Mg4Co8Al3Si (magnesium cobalt aluminum silicide) (space group Pm-3m, No. 221) / DFT-r2SCAN / density: 5.925 g/cm3 / average nearest-neighbor distance: 2.462 Å / cell parameter a: 5.748 Å / mean Co-site bond distance (CN = 14): 2.654 Å
RbPrTe2 (rubidium praseodymium telluride) (space group R-3m, No. 166) / DFT-PBEsol / density: 5.244 g/cm3 / average nearest-neighbor distance: 3.272 Å / cell parameter a: 4.574 Å / c-axis lattice parameter: 25.25 Å / mean Te-site bond distance (CN = 3): 3.154 Å